- zincblende Si0.5Ge0.5 (space group F-43m), defect pair of a H interstitial defect and an O interstitial defect, an ordered alloy, charge +1, atom: Si with 1 O at 1.73 Å and 3 Ge at 2.37 to 2.39 Å, 1.7 Å from the defect: HSE06 ΔSCF on r²SCAN geometries (remark: such values missed their lab check; one k-point can split like atoms by about 0.3 eV; the frozen core may make Si's shifts 10 to 20% too large) Si 2p core-level binding energy shift from the defect-free crystal 1.13 eV
- one adsorbed Rh atom on the bare (110) surface of GaAs, surface reaction allowed: rev-vdW-DF2 (remark: the same calculation in r2SCAN+rVV10 missed its lab check; it reacts with the surface, and a lower structure may well be missing) −E_ads, relative to the free atom (positive for stable adsorption) 4.83 eV
- amorphous In-Zn mixed oxide with a molar In-to-Zn ratio of 1:2, O vacancy holding one H (charge 0; as H on metal; the missing O was bonded to 4 Zn; nearest metals Zn at 1.7 Å, Zn at 1.8 Å, Zn at 2.3 Å, Zn at 3.2 Å and Zn at 3.4 Å): LAK on r²SCAN geometries (remark: not checked against measurements; a learned potential made the glass; this form is never the stable one in HSE06) overall ESR hyperfine broadening from In, Ga and H nuclei (standard deviation σ) 602.8 mT, standard deviation of the full EPR spectrum due to In, Ga and H hyperfine splittings excluding the largest-contributing nucleus 3.6 mT, spin delocalization (participation ratio, fraction of the ~160-atom cell) 0.038
- interstitial H in amorphous In-Ga-Zn oxide (In:Ga:Zn = 2:2:1), charge -1, with H bonded to In at 1.75 Å, and 2.45 Å from the nearest O: r2SCAN meta-GGA (remark: a learned potential made the glass; this method's wavenumbers just missed their lab check) maximum harmonic vibrational wavenumber of H 1688 cm⁻¹, H Bader charge -0.38 e